DFT results

We ran DFT-PBEsol on hexagonal Cl6LaY (#174) and found that its average electron effective mass is 2.51 m₀.
When K2NaGaAs2 (Ibam) (-1% biaxial strain in the (001) plane) is calculated with DFT-PBEsol, the average electron effective mass is 0.12 m₀.
We ran PBE+D3(BJ) on trigonal SSeSi (#156) (on the lattice of GeSSe) and found that its average electron effective mass is 0.35 m₀.
We ran DFT-PBEsol on rhombohedral Ag3AsSe3 (#161) (+2.25% biaxial strain in the (0001) plane, other dimensions held) and found that its average electron effective mass is 0.35 m₀.
We ran DFT-PBE on Rb3Au3Sb2 (R-3m) (-2.25% uniaxial strain along [0001]) and found that its average electron effective mass is 0.40 m₀.
When tetragonal Ca2O6SnTi (#123) (at 6 GPa) is calculated with DFT-r2SCAN (remark: doubtful), the average electron effective mass is 0.67 m₀.
We ran DFT-PBE on rhombohedral CdPb3SSe3 (#160) (+2% biaxial strain in the (0001) plane) and found that its average electron effective mass is 0.13 m₀.
When cubic AgBiCs2F6 (#225) is calculated with SCAN, the average electron effective mass is 0.76 m₀.
When an isolated sheet of Cl6SnZn (on the lattice of ZnGeCl6) is calculated with DFT-PBEsol (remark: doubtful), the average electron effective mass is 1.48 m₀.
We ran DFT-PBE on PbHfO2F2 (R3m) (remark: doubtful) and found that its average electron effective mass is 0.50 m₀.
We ran DFT-PBE on monoclinic GaInO3 (#8) (-1% uniaxial strain along [010]) and found that its average electron effective mass is 0.18 m₀.
When trigonal Al4GaInN6 (#156) (at 10 GPa) is calculated with revPBE+D3(BJ), the average electron effective mass is 0.41 m₀.